Calculated properties

Crystal; Space group; Functional; Electron density of states mass [m_e]; Effective density of conduction states at 300 K [per cm³]; Distance to the next conduction band [eV]; Hole mass [m_e]; Hole density of states mass [m_e]; Effective density of valence states at 300 K [per cm³]
TiCs₂Ge₃O₉; P6₃/m, No. 176; r²SCAN; 2.8; 1.2e+20; 0.04; 4.6; 10; 8e+20
SrKCsI₄; I4mm, No. 107; r2SCAN+rVV10; 0.41; 6.5e+18; 0.01; 2.8; 3.9; 2e+20